Simulation summary

dissociation of adsorbed Al(C$_{2}$H$_{5}$)$_{3}$F into adsorbed Al(C$_{2}$H$_{5}$)$_{3}$ and F on the Al/Ru-terminated RuAl(110) surface
functional: rev-vdW-DF2
Al-F bond length in the transition state (breaking bond): 2.64 Å
imaginary frequency of the transition state (magnitude, rigid slab): 108 cm-1
net Bader charge of the adsorbate at the transition state: -0.43 e
ZPE correction to E$_{a}$,fwd: 0.01 eV